DFT results

Calculations on the Ca(Hf) defect (4-fold site) in Hf3Ge2 (space group #127) (on 1 of 18 sublattice sites) with r²SCAN yield a substitution energy of 1.6 eV.
Calculations on the Sn(i)^{0} defect in SnCdCl6 (space group #148) (32-atom supercell, referenced to the pure elements) with r²SCAN yield a defect formation energy of 0.5 eV.
With PBEsol, we obtain for FeCoHfSi2 (space group I-4m2) an elastic constant C33 of 352.1 GPa, an elastic constant C44 of 114.0 GPa, a Poisson's ratio (Hill average) of 0.270, a longitudinal speed of sound in a polycrystal of 6.321 km/s, a transverse speed of sound in a polycrystal of 3.547 km/s and an elastic Debye temperature of 498.4 K.
With PBEsol, we obtain for PtPu2(001) surface (space group #62) (9.2 Å thick layer) a work function of 3.1 eV.
Calculations on the Y(Zr) defect in Sn4Cu2ZrHf (space group #99) (on 1 of 4 sublattice sites) with PET-OMat-S (machine-learned potential) yield a substitution energy of -0.5 eV.
With LDA, we obtain for the Ir(Ti) defect in hexagonal TiB2 (on 1 of 8 sublattice sites) (remark: doubtful: it includes the strain energy of another functional's geometry) a substitution energy of 4.8 eV.
Calculations on the (001) surface of V11Ir (space group Immm) (12.5 Å film) with PBEsol yield a surface energy of 3.0 J/m2.
With PBE0, we obtain for Al3Ga5N4P4 (space group #6) a calculated widest gap near the Fermi level of 0.858 eV and a calculated gap between filled and empty levels of 0.858 eV.